crystal	space group	system	method	remark	result
zinc-blende SiGe	-	Y_Si center, ordered alloy, lowest-energy configuration for each charge state	DD-r²SCAN	not checked against measurements	relaxation volume for q = +1, EF at the VBM 14.1 Å3; relaxation volume at charge +1, Fermi level at the bottom of the conduction band 11.4 Å3; biaxial strain coefficient of the defect formation energy ((001) plane, tensile positive), lowest value over all orientations, charge state +1, Fermi energy at the valence-band edge -168 meV/%; biaxial strain coefficient of the defect formation energy ((001) plane, tensile positive), highest value over all orientations, charge state +1, Fermi energy at the valence-band edge -64 meV/%; dE_f/dε for uniaxial stress ∥ [110] (ε > 0 in tension, q = +1, EF = E_VBM, min. over orientations) -110 meV/%; upper limit over orientations of the formation energy vs. tensile strain slope, uniaxial stress along [110], charge +1, Fermi energy at the valence band edge -31 meV/%
gaseous Ti(NEt2)⁻	-	triplet, anion of: (diethylamido)titanium	ωB97X-D3(BJ)	-	titanium–nitrogen distance 1.996 angstrom
4H-SiC	P63mc	C on Si's site next to F on C's site, in its lowest form at each charge	HSE06	not checked against measurements	lowest of the three principal elastic dipole components, charge +1, Fermi level pinned to the VBM (positive = lattice dilation) -14.7 eV; intermediate principal component of the defect elastic dipole in charge state +1, Fermi energy at the valence-band maximum, positive for a defect that expands the host -3.9 eV; highest elastic dipole principal value for the defect with charge +1, Fermi level at the top of the valence band (expansion positive) 6.6 eV
amorphous InGaZnO4 (cooled at 3 K/ps)	-	Ga atom (bonded to 4 O; 3.67 Å from the defect) at an O vacancy (charge +2; the missing O was bonded to 2 In, 1 Ga and 1 Zn; nearest metals In at 2.0 Å, Zn at 2.1 Å, Ga at 2.3 Å, In at 2.8 Å and In at 2.8 Å)	LAK on r²SCAN geometries	such values missed their lab check; a learned potential made the glass; includes a lasting rearrangement of the glass	gallium-71 quadrupolar coupling C_Q -19.0 MHz